Calculated properties

Compound & Case & Theory & Remark & QTAIM charge of the reacting Ta atom at the transition state [e] & QTAIM charge of the reacting S atom at the transition state [e] \\
\hline
amorphous Ta2O5 film surface with an areal OH density of 4.7/nm² & reaction C4H9S* + H2 → BuSH + H* at a full inhibitor layer of butanethiol (bound by BuSH + OH* → C4H9S* + H2O; 3.1 per nm²), slab cell with a surface area of 1.27 nm² & r2SCAN+rVV10 & one patch of a glass that a learned potential made; the slab has a lower form & 2.84 & -0.35 \\